Calculated properties

## In5Ga3As8 (#12)
DFT-r2SCAN results
⟨dNN⟩ (As site, 6-fold coordination): 2.780 Å

## TaNbAs2 (#7)
DFT-r2SCAN results
⟨dNN⟩ (As site, 6-fold coordination): 2.623 Å

## BaLaFeAsO6 (#8)
DFT-r2SCAN results
⟨dNN⟩ (As site, 6-fold coordination): 1.862 Å